First-principles data

- Sc₄Ag₃ (I4/mmm): r²SCAN lightness (L*) 75, CIE a* -2, CIELAB b* 1, CIE 1976 a,b chroma 2
- Ca₂NiPt₄Ge₃ (P4̄m2): r²SCAN lightness (L*) 79, CIE a* 3, CIELAB b* 7, CIE 1976 a,b chroma 7
- Ni₇AlP₂ (I4/mmm): r²SCAN lightness (L*) 81, CIE a* 1, CIELAB b* 5, CIE 1976 a,b chroma 5
- ScNiSb (P63/mmc): r²SCAN lightness (L*) 73, CIE a* 0.00, CIELAB b* 5, CIE 1976 a,b chroma 5